Simulation summary

α-cristobalite SiO2(101) with 4.9 single silanols per nm², band of the rock of CH2 bonded to C and N (mixed with the rock of CH3 bonded to C; the highest in wavenumber of 3 such; 2 modes per cell) at the reacting site after the step O-H* + Hf(NEt2)4 → O-Hf(NEt2)3* + HNEt2, 1.6 nm² cell
functional: r2SCAN+rVV10
remark: such values missed their lab check in r2SCAN+rVV10; the product may have lower forms
harmonic frequency ω of the band's lowest-frequency mode: 1199 cm^-1
highest harmonic normal-mode frequency within the band: 1207 cm^-1